Simulation summary

Crystal & Case & Theory & Remark & IAO atomic charge of aluminum in the electronic ground state [e] \\
\hline
Al2O3 layer on the (001) surface of germanium & Al atom (bonded to 4 O at 1.76 to 1.91 Å; 1.9 Å from the defect's centre; 5.4 Å into the amorphous Al2O3 from the interface) at an O vacancy (charge +2; 3.5 Å into the amorphous Al2O3 from the interface) in a stack & HSE & one small model of the interface; includes a wider rearrangement of the stack & 1.40 \\